Compound & Symmetry & Functional & Remark & Result \\
\hline
CsNaCdS2 & I-4m2 & GGA-PBEsol & - & single-crystal elastic constant C13 12.89 GPa; single-crystal elastic constant C33 34.10 GPa; single-crystal elastic constant C44 8.21 GPa; Poisson's ratio ν$_{H}$ in the Hill approximation 0.272; isotropic aggregate V$_{P}$ 3.184 km s⁻¹; shear sound speed (polycrystalline) 1.782 km s⁻¹ \\
TaTi$_{2}$Sb & P4/mmm, tetragonal & GGA-PBEsol & - & single-crystal elastic constant C13 88.54 GPa; single-crystal elastic constant C33 289.6 GPa; single-crystal elastic constant C44 86.88 GPa; free-carrier plasma energy averaged over all directions 3.864 eV; in-plane Drude plasma frequency 3.664 eV; ħω_p,c 4.236 eV \\
Be2Zn3S4Se & I-4m2 & HSE & - & single-crystal elastic constant C13 61.46 GPa; single-crystal elastic constant C33 123.9 GPa; single-crystal elastic constant C44 55.64 GPa; Poisson's ratio ν$_{H}$ in the Hill approximation 0.272; isotropic aggregate V$_{P}$ 5.987 km s⁻¹; shear sound speed (polycrystalline) 3.353 km s⁻¹ \\
InZrSc & I4mm, tetragonal & HSE & - & single-crystal elastic constant C13 71.62 GPa; single-crystal elastic constant C33 101.0 GPa; single-crystal elastic constant C44 90.49 GPa; Poisson's ratio ν$_{H}$ in the Hill approximation 0.277; isotropic aggregate V$_{P}$ 4.824 km s⁻¹; shear sound speed (polycrystalline) 2.680 km s⁻¹ \\
Rb$_{2}$SeBr$_{4}$ & I4/mmm, tetragonal & SG4 & - & single-crystal elastic constant C13 4.57 GPa; single-crystal elastic constant C33 15.51 GPa; single-crystal elastic constant C44 4.58 GPa; Poisson's ratio ν$_{H}$ in the Hill approximation 0.244; isotropic aggregate V$_{P}$ 2.062 km s⁻¹; shear sound speed (polycrystalline) 1.200 km s⁻¹ \\
FeSc$_{5}$Se$_{6}$ & P$\bar{3}$1m, trigonal & GGA-PBEsol & not the ground state & single-crystal elastic constant C13 80.34 GPa; single-crystal elastic constant C33 151.2 GPa; single-crystal elastic constant C44 74.14 GPa; maximum local spin moment 2.602 μB; Poisson's ratio ν$_{H}$ in the Hill approximation 0.280; isotropic aggregate V$_{P}$ 5.232 km s⁻¹ \\
AlZn$_{2}$LiO$_{4}$ & I$\bar{4}$2m, tetragonal & GGA-PBEsol & - & single-crystal elastic constant C13 108.8 GPa; single-crystal elastic constant C33 157.7 GPa; single-crystal elastic constant C44 77.28 GPa; Poisson's ratio ν$_{H}$ in the Hill approximation 0.328; isotropic aggregate V$_{P}$ 6.490 km s⁻¹; shear sound speed (polycrystalline) 3.285 km s⁻¹ \\
GaPt$_{2}$La & R$\bar{3}$m, rhombohedral & GGA-PBEsol & - & single-crystal elastic constant C13 83.20 GPa; single-crystal elastic constant C33 133.8 GPa; single-crystal elastic constant C44 29.03 GPa; free-carrier plasma energy averaged over all directions 5.314 eV; in-plane Drude plasma frequency 5.811 eV; ħω_p,c 4.142 eV \\
Pt$_{2}$Ta & I4/mmm, tetragonal & GGA-PBEsol & - & single-crystal elastic constant C13 190.1 GPa; single-crystal elastic constant C33 497.6 GPa; single-crystal elastic constant C44 103.5 GPa; free-carrier plasma energy averaged over all directions 4.594 eV; in-plane Drude plasma frequency 4.727 eV; ħω_p,c 4.316 eV \\
RuNbC & P3m1, trigonal & GGA-PBEsol & - & single-crystal elastic constant C13 173.3 GPa; single-crystal elastic constant C33 374.4 GPa; single-crystal elastic constant C44 56.06 GPa; free-carrier plasma energy averaged over all directions 5.109 eV; in-plane Drude plasma frequency 4.645 eV; ħω_p,c 5.931 eV \\
VMnGa & I4mm & GGA-PBEsol & - & single-crystal elastic constant C13 144.0 GPa; single-crystal elastic constant C33 285.6 GPa; single-crystal elastic constant C44 93.70 GPa; Poisson's ratio ν$_{H}$ in the Hill approximation 0.297; isotropic aggregate V$_{P}$ 6.421 km s⁻¹; shear sound speed (polycrystalline) 3.448 km s⁻¹ \\
ScCsSeTe & R3m, rhombohedral & GGA-PBEsol & - & single-crystal elastic constant C13 23.11 GPa; single-crystal elastic constant C33 77.34 GPa; single-crystal elastic constant C44 24.38 GPa; Poisson's ratio ν$_{H}$ in the Hill approximation 0.253; isotropic aggregate V$_{P}$ 3.592 km s⁻¹; shear sound speed (polycrystalline) 2.066 km s⁻¹ \\
TiZrGeS$_{6}$ & P3m1, trigonal & HSE06+D3(BJ) & - & single-crystal elastic constant C13 11.84 GPa; single-crystal elastic constant C33 53.20 GPa; single-crystal elastic constant C44 17.68 GPa; Poisson's ratio ν$_{H}$ in the Hill approximation 0.211 \\
Ti2RhNi & P4/mmm & r²SCAN & - & single-crystal elastic constant C13 165.7 GPa; single-crystal elastic constant C33 242.2 GPa; single-crystal elastic constant C44 50.80 GPa; Poisson's ratio ν$_{H}$ in the Hill approximation 0.383; isotropic aggregate V$_{P}$ 5.783 km s⁻¹; shear sound speed (polycrystalline) 2.522 km s⁻¹ \\
NaAlSe2 & R3m & GGA-PBEsol & - & single-crystal elastic constant C13 18.30 GPa; single-crystal elastic constant C33 94.59 GPa; single-crystal elastic constant C44 14.81 GPa; Poisson's ratio ν$_{H}$ in the Hill approximation 0.278; isotropic aggregate V$_{P}$ 4.566 km s⁻¹; shear sound speed (polycrystalline) 2.532 km s⁻¹ \\
ordered ScSi$_{0.5}$Ge$_{0.5}$S$_{3}$ & R3, rhombohedral & HSE06+D3(BJ) & - & single-crystal elastic constant C13 13.91 GPa; single-crystal elastic constant C33 47.59 GPa; single-crystal elastic constant C44 13.61 GPa; Poisson's ratio ν$_{H}$ in the Hill approximation 0.237 \\
TiCu$_{2}$Ag$_{2}$S$_{4}$ & I$\bar{4}$2m, tetragonal & HISS & - & single-crystal elastic constant C13 42.78 GPa; single-crystal elastic constant C33 81.33 GPa; single-crystal elastic constant C44 17.32 GPa; Poisson's ratio ν$_{H}$ in the Hill approximation 0.324; isotropic aggregate V$_{P}$ 4.280 km s⁻¹; shear sound speed (polycrystalline) 2.183 km s⁻¹ \\
Al7As2Sb5 & R3m & GGA-PBEsol & - & single-crystal elastic constant C13 31.37 GPa; single-crystal elastic constant C33 112.4 GPa; single-crystal elastic constant C44 27.36 GPa; Poisson's ratio ν$_{H}$ in the Hill approximation 0.271; empirically predicted hardness H$_{V}$ 4.676 GPa; isotropic aggregate V$_{P}$ 4.897 km s⁻¹ \\
Mg2Ge3S3Se2 & R-3m & GGA-PBEsol & - & single-crystal elastic constant C13 47.37 GPa; single-crystal elastic constant C33 110.4 GPa; single-crystal elastic constant C44 51.85 GPa; Poisson's ratio ν$_{H}$ in the Hill approximation 0.245; isotropic aggregate V$_{P}$ 5.400 km s⁻¹; shear sound speed (polycrystalline) 3.137 km s⁻¹ \\
Pt$_{2}$CoFe$_{3}$ & P4/mmm, tetragonal & r²SCAN & - & single-crystal elastic constant C13 170.1 GPa; single-crystal elastic constant C33 290.9 GPa; single-crystal elastic constant C44 117.4 GPa; maximum local spin moment 3.351 μB; Poisson's ratio ν$_{H}$ in the Hill approximation 0.304; isotropic aggregate V$_{P}$ 5.093 km s⁻¹ \\
AuSrP & P$\bar{6}$m2, hexagonal & GGA-PBEsol & - & single-crystal elastic constant C13 34.99 GPa; single-crystal elastic constant C33 97.99 GPa; single-crystal elastic constant C44 32.64 GPa; Poisson's ratio ν$_{H}$ in the Hill approximation 0.275; isotropic aggregate V$_{P}$ 4.039 km s⁻¹; shear sound speed (polycrystalline) 2.250 km s⁻¹ \\
HfIrAu2 & P4/mmm & GGA-PBEsol & - & single-crystal elastic constant C13 183.1 GPa; single-crystal elastic constant C33 263.3 GPa; single-crystal elastic constant C44 83.88 GPa; free-carrier plasma energy averaged over all directions 4.015 eV; in-plane Drude plasma frequency 4.497 eV; ħω_p,c 2.812 eV \\
Zr$_{2}$ZnN & R$\bar{3}$m, rhombohedral & GGA-PBEsol & - & single-crystal elastic constant C13 89.56 GPa; single-crystal elastic constant C33 197.6 GPa; single-crystal elastic constant C44 59.97 GPa; free-carrier plasma energy averaged over all directions 3.885 eV; in-plane Drude plasma frequency 4.046 eV; ħω_p,c 3.541 eV \\
MgSrOTe & P6$_{3}$mc, hexagonal & HISS & - & single-crystal elastic constant C13 31.10 GPa; single-crystal elastic constant C33 75.25 GPa; single-crystal elastic constant C44 27.99 GPa; Poisson's ratio ν$_{H}$ in the Hill approximation 0.276; isotropic aggregate V$_{P}$ 4.398 km s⁻¹; shear sound speed (polycrystalline) 2.445 km s⁻¹ \\
TiHf$_{2}$SiC$_{4}$ & P3m1, trigonal & GGA-PBEsol & - & single-crystal elastic constant C13 132.3 GPa; single-crystal elastic constant C33 238.9 GPa; single-crystal elastic constant C44 32.37 GPa; Poisson's ratio ν$_{H}$ in the Hill approximation 0.374; isotropic aggregate V$_{P}$ 5.584 km s⁻¹; shear sound speed (polycrystalline) 2.504 km s⁻¹ \\
LiHgSBr & P3m1 & GGA-PBEsol & - & single-crystal elastic constant C13 21.22 GPa; single-crystal elastic constant C33 43.58 GPa; single-crystal elastic constant C44 6.93 GPa; Poisson's ratio ν$_{H}$ in the Hill approximation 0.369; isotropic aggregate V$_{P}$ 3.093 km s⁻¹; shear sound speed (polycrystalline) 1.410 km s⁻¹ \\
Be$_{7}$HgS$_{5}$Se$_{3}$ & P3m1, trigonal & GGA-PBEsol & - & single-crystal elastic constant C13 40.91 GPa; single-crystal elastic constant C33 190.6 GPa; single-crystal elastic constant C44 42.66 GPa; Poisson's ratio ν$_{H}$ in the Hill approximation 0.250; isotropic aggregate V$_{P}$ 5.960 km s⁻¹; shear sound speed (polycrystalline) 3.440 km s⁻¹ \\
GaSbAs$_{2}$ & R$\bar{3}$m, rhombohedral & GGA-PBEsol & - & single-crystal elastic constant C13 57.09 GPa; single-crystal elastic constant C33 120.8 GPa; single-crystal elastic constant C44 53.34 GPa; free-carrier plasma energy averaged over all directions 8.351 eV; in-plane Drude plasma frequency 8.200 eV; ħω_p,c 8.645 eV \\
BiMgRb & P4/nmm, tetragonal & LDA & - & single-crystal elastic constant C13 14.13 GPa; single-crystal elastic constant C33 34.62 GPa; single-crystal elastic constant C44 8.80 GPa; Poisson's ratio ν$_{H}$ in the Hill approximation 0.260; isotropic aggregate V$_{P}$ 2.783 km s⁻¹; shear sound speed (polycrystalline) 1.585 km s⁻¹ \\
Al$_{2}$Ga$_{3}$InP$_{6}$ & P3m1, trigonal & GGA-PBEsol & - & single-crystal elastic constant C13 39.61 GPa; single-crystal elastic constant C33 175.4 GPa; single-crystal elastic constant C44 36.32 GPa; Poisson's ratio ν$_{H}$ in the Hill approximation 0.267; empirically predicted hardness H$_{V}$ 6.775 GPa; isotropic aggregate V$_{P}$ 6.173 km s⁻¹ \\
AlRh$_{2}$Mg & P4/mmm, tetragonal & HSE & - & single-crystal elastic constant C13 98.39 GPa; single-crystal elastic constant C33 262.9 GPa; single-crystal elastic constant C44 98.51 GPa; Poisson's ratio ν$_{H}$ in the Hill approximation 0.253; isotropic aggregate V$_{P}$ 6.145 km s⁻¹; shear sound speed (polycrystalline) 3.533 km s⁻¹ \\
TaBaN$_{2}$ & R$\bar{3}$m, rhombohedral & optB88-vdW & - & single-crystal elastic constant C13 87.22 GPa; single-crystal elastic constant C33 291.3 GPa; single-crystal elastic constant C44 103.8 GPa; Poisson's ratio ν$_{H}$ in the Hill approximation 0.227; isotropic aggregate V$_{P}$ 5.647 km s⁻¹; shear sound speed (polycrystalline) 3.358 km s⁻¹ \\